Computed values

With r²SCAN+rVV10, we obtain for neutral Li at an interstitial site in monoclinic KTaO3 (C2/m, No. 12) (supercell size: 30 atoms) (remark: doubtful: differences from other cells or methods may come from unequal k-meshes, smearings or other settings) a largest spin moment on one atom of 0.267 μB.